[r²SCAN+rVV10] MgZnGe in P4/nmm: density = 5.06 g/cm³, cohesive energy = 2.64 eV/atom, states at Fermi level = 0.224 per eV per atom
[AMSET (r²SCAN's bands fitted to HSE06's, with spin-orbit coupling)] SrCu2O2 in I41/amd, No. 141, temperature: 300, bands: hse06, carriers: holes, doping: 19: Seebeck coefficient with 10¹⁹ holes per cm³ at 300 K by AMSET = 446 μV/K
[r2SCAN meta-GGA] Sr2MgPt2 in Immm, No. 71: magnetic moment = 0.00 μB/atom
[r²SCAN+rVV10] RbAuTe in Cmcm, No. 63: magnetic moment = 0.00 μB/atom
[r²SCAN+rVV10] Cu2ZrBr6 in P-3, No. 147: theoretical band gap = 1.47 eV
[r²SCAN+rVV10] PbI2 in Pn-3m, No. 224: magnetic moment = 0.00 μB/atom
[r²SCAN+rVV10] K2NaBP2 in C2/m: density = 1.81 g/cm³, energy above competing phases = -7 meV/atom, cohesive energy = 3.26 eV/atom
[r2SCAN meta-GGA] NiAlSi in Pnma, No. 62: formation energy = -0.33 eV/atom
[r2SCAN meta-GGA] RuBeSi in I4mm: magnetic moment = 0.00 μB/atom
[r2SCAN meta-GGA] Ca2Pd3PtAs3 in Imm2: density = 7.66 g/cm³, energy above competing phases = 17 meV/atom, cohesive energy = 4.30 eV/atom, states at Fermi level = 0.36 per eV per atom
[r2SCAN meta-GGA] NeHfCl3 in P63/mmc: volume = 27.7 Å³/atom
[r²SCAN+rVV10] TlYSe2 in R3m, No. 160: magnetic moment = 0.00 μB/atom